DFT results

formula & case & method & d(Si–N) for the bond to the leaving group [Å] & modulus of the imaginary frequency ω$_i$ [cm-1] & internuclear distance of the nascent Si–F bond [Å] & attack angle relative to the bond to the leaving group [deg] \\
\hline
transition state 1 of the Si(NH$_2$)(OH)$_2$-NHSiH$_3$ + HF$_2$⁻ reaction in water (Si-N cleavage, silicon nitride cluster model) & 3 further explicit waters, etchant at 1 mol/L, associative path; at this point: Si-F forms & B3LYP-D4/C-PCM & 1.694 & 134 & 2.388 & 80 \\